formula, symmetry, case, functional, remark, "orbital magnetoresistance with the field perpendicular to the current (three-axis average, field × mean free path = 100 T nm) [%]", "orbital magnetoresistance with the field perpendicular to the current (three-axis average, field × mean free path = 1000 T nm) [%]", ordinary (orbital) longitudinal magnetoresistance averaged over three axes at a field–mean-free-path product of 100 T nm [%], ordinary (orbital) longitudinal magnetoresistance averaged over three axes at a field–mean-free-path product of 1000 T nm [%]
beta-MoB, "Cmcm, No. 63", "r2SCAN-relaxed structure, c < a < b", r2SCAN + Boltzmann transport with a constant mean free path, not checked against measurements, 0.77, 24, 0.46, 15
cubic TlMg2Li, "Fm-3m, No. 225", cell and coordinates from the r²SCAN meta-GGA, LAK + Boltzmann transport with a constant mean free path, not checked against measurements; the lattice has imaginary phonons at 295 K in one or more functionals, 2.6, 75, 1.6, 32
hexagonal Sn3GaZr5, "P63/mcm, No. 193", cell and coordinates from the r²SCAN meta-GGA, LAK + Boltzmann transport with a constant mean free path, not checked against measurements, 4.3, 85, 1.8, 26
CaPd5, P6/mmm, r2SCAN structure, PBEsol + Boltzmann transport with a constant mean free path, not checked against measurements, 2.2, 47, 1.0, 19
orthorhombic In2RhLa, "Cmcm, No. 63", "r2SCAN-relaxed structure, a < c < b", LAK + Boltzmann transport with a constant mean free path, not checked against measurements, 1.8, 41, 0.76, 18
orthorhombic PtYGe, "Pnma, No. 62", "at the r2SCAN equilibrium geometry, lattice constants ordered b < a < c", LAK + Boltzmann transport with a constant mean free path, not checked against measurements, 2.4, 50, 1.4, 24
cubic Bi2Pd3S2, "I213, No. 199", cell and coordinates from the r²SCAN meta-GGA, r2SCAN with spin–orbit coupling + Boltzmann transport with a constant mean free path, not checked against measurements, 2.1, 50, 1.4, 23
Heusler Rh2CuSn, Fm-3m, r2SCAN structure, r2SCAN with spin–orbit coupling + Boltzmann transport with a constant mean free path, not checked against measurements, 0.40, 15, 0.069, 1.7
theta-TaN, "P-6m2, No. 187", cell and coordinates from the r²SCAN meta-GGA, r2SCAN + Boltzmann transport with a constant mean free path, "not checked against measurements; its Fermi surface is small, so slight doping could change this greatly", 2.1, 140, 0.030, 0.60
rhombohedral Ga3Au6Sr2, "R-3c, No. 167", cell and coordinates from the r²SCAN meta-GGA, r2SCAN + Boltzmann transport with a constant mean free path, not checked against measurements, 5.0, 98, 2.8, 37
monoclinic PdNb2S6, "C2/m, No. 12", "r²SCAN geometry, b < c < a setting", PBEsol + Boltzmann transport with a constant mean free path, "not checked against measurements; without dispersion, so weakly bound layers or chains may lie too far apart; it has a gap, or nearly one, in some functional, so may be no metal", 1.7, 40, 2.3, 40
Pd3Bi, Pmma, "r2SCAN structure, axes c < b < a", r2SCAN + Boltzmann transport with a constant mean free path, not checked against measurements, 2.8, 57, 1.5, 20